Simulation summary

With PBE+D3(BJ)-ATM, we obtain for Ag₃Li (space group P6₃/mmc) (biaxially strained by +3% in the (0001) plane, cell otherwise fixed) a density of states at the Fermi level of 0.313 states/eV per atom, a strain energy of 15.21 meV atom⁻¹ and an average in-plane normal stress (+ tensile, − compressive) of 4.639 GPa.

Calculations on AlWTi (space group P6̄m2) with PBE yield a density of states at the Fermi level of 0.460 states/eV per atom and an average electron speed at the Fermi level of 4.920 10⁵ m/s.